DFT results

a Si dangling bond (backed by three Si) near the interface of SiO2 on Si0.75Ge0.25(001) strained to Si, 0.8 Å into the Si0.75Ge0.25 from interface 2 by HISS (remark: one site in one model; one charge is only metastable; the same calculation in HSE06 failed its lab check on Si and SiC) -> thermodynamic charge-state transition energy (+1/0) from the valence band top of Si0.75Ge0.25 -0.24 eV